First-principles data

Interstitial F in HfNb3C4 [Pm-3m] was studied in r2SCAN meta-GGA, where its change in total magnetic moment of the cell on adding one F atom equals 0.00 Bohr magnetons.